DFT results

Calculations on cubic TiTcCoGe (F$\bar{4}$3m) with r2SCAN yield a calculated E$_{g}$ of 0.14 eV.

With r2SCAN+rVV10, we obtain for monoclinic Rb$_{2}$(O$_{2}$)Br (C2/m) a calculated E$_{g}$ of 1.00 eV.

With r2SCAN, we obtain for monoclinic K$_{3}$ErSc$_{2}$S$_{6}$ (C2/m) (remark: 4f levels left out) a calculated E$_{g}$ of 2.30 eV.

Calculations on monoclinic Ca$_{3}$S$_{2}$Cl$_{2}$ (C2/m) with HSE06 yield a calculated E$_{g}$ of 4.30 eV.

Calculations on FePt3Zn (C2/c) with HSE06 yield a calculated E$_{g}$ of 0.00 eV.

Calculations on trigonal Sr$_{3}$HfGe$_{2}$O$_{9}$ (P$\bar{3}$m1) with HSE06 yield a calculated E$_{g}$ of 4.27 eV.

Calculations on cubic PtBe$_{5}$ (F$\bar{4}$3m) with HSE06 yield a calculated E$_{g}$ of 0.33 eV.

With HSE06, we obtain for Li2FeF5 (C2/c) a calculated E$_{g}$ of 4.96 eV.

With HSE06, we obtain for Li4PbMnO6 (C2) a calculated E$_{g}$ of 3.92 eV.

With HSE06, we obtain for tetragonal BaCuP (I4$_{1}$md) a calculated E$_{g}$ of 0.89 eV.

With HSE06, we obtain for trigonal LiAc(SO$_{4}$)$_{2}$ (P$\bar{3}$m1) a calculated E$_{g}$ of 7.35 eV.

With r2SCAN, we obtain for Au2Sn (I4/mmm) a calculated E$_{g}$ of 0.00 eV.

Calculations on Mg2Ni3Ir (P63/mmc) with r2SCAN yield a calculated E$_{g}$ of 0.00 eV.

Calculations on tetragonal Rb$_{2}$TlTaSe$_{4}$ (I$\bar{4}$2m) with HSE06 yield a calculated E$_{g}$ of 2.91 eV.

With r2SCAN, we obtain for Co2NiPtAl4 (R-3m) a calculated E$_{g}$ of 0.00 eV.

Calculations on orthorhombic InSbS$_{4}$ (Imma) with HSE06 yield a calculated E$_{g}$ of 0.88 eV.

With HSE06, we obtain for K3Mn2Cl2F5 (I4/mmm) a calculated E$_{g}$ of 5.44 eV.

Calculations on monoclinic C$_{5}$H$_{6}$LiN$_{3}$O$_{3}$ (P2$_{1}$/c) with HSE06 yield a calculated E$_{g}$ of 3.61 eV.

With HSE06, we obtain for Ag₂HgSSnTe₃ (Cm) a calculated E$_{g}$ of 0.55 eV.

Calculations on hexagonal perovskite RbMgH$_{3}$ with HSE06 yield a calculated E$_{g}$ of 3.64 eV.

With HSE06, we obtain for Li6MnFe(CO3)2(PO4)2 (Pm) a calculated E$_{g}$ of 4.33 eV.

With HSE06, we obtain for C7H6AgF3N2O2 (P-1) a calculated E$_{g}$ of 4.08 eV.

Calculations on monoclinic InRuO$_{4}$ (P2$_{1}$/c) with HSE06 yield a calculated E$_{g}$ of 1.77 eV.

Calculations on rhombohedral Tl$_{8}$SeI$_{3}$Cl$_{3}$ (R$\bar{3}$m) with r2SCAN+rVV10 yield a calculated E$_{g}$ of 1.51 eV.

With HSE06, we obtain for Ca7TaSi2N9 (P21/m) a calculated E$_{g}$ of 3.30 eV.

Calculations on monoclinic LiGd$_{2}$IrO$_{6}$ (P2$_{1}$/c) with HSE06 yield a calculated E$_{g}$ of 1.22 eV.

With HSE06, we obtain for trigonal LiCrSnF$_{6}$ (P312) a calculated E$_{g}$ of 4.26 eV.

With r2SCAN, we obtain for monoclinic Sr$_{3}$Ag$_{2}$Zn$_{4}$ (C2/m) a calculated E$_{g}$ of 0.00 eV.

With HSE06, we obtain for orthorhombic K$_{3}$ScMo$_{3}$O$_{12}$ (Pca2$_{1}$) a calculated E$_{g}$ of 5.55 eV.

Calculations on monoclinic CsLiSnCl$_{4}$ (P2$_{1}$/m) with r2SCAN+rVV10 yield a calculated E$_{g}$ of 3.41 eV.

Calculations on Rb2LiYAt6 (Fm-3m) with r2SCAN+rVV10 yield a calculated E$_{g}$ of 2.96 eV.

Calculations on hexagonal Nd$_{3}$UO$_{6}$Cl$_{3}$ (P6$_{3}$/m) with HSE06 (remark: 4f levels left out) yield a calculated E$_{g}$ of 3.00 eV.